gaseous GeCl3(acac) (name: (acetylacetonato)trichlorogermane) was studied in G0W0@ωB97X-D3(BJ)//ωB97X-D3(BJ) (remark: not checked against measurements), where its binding energy of occupied level 20 counted down from the HOMO, degenerate levels counted once equals 20.2 eV, its binding energy of occupied level 21 counted down from the HOMO, degenerate levels counted once equals 20.4 eV, its binding energy of occupied level 22 counted down from the HOMO, degenerate levels counted once equals 23.7 eV, its binding energy of occupied level 23 counted down from the HOMO, degenerate levels counted once equals 24.2 eV, its binding energy of occupied level 24 counted down from the HOMO, degenerate levels counted once equals 24.7 eV and its binding energy of occupied level 25 counted down from the HOMO, degenerate levels counted once equals 24.8 eV.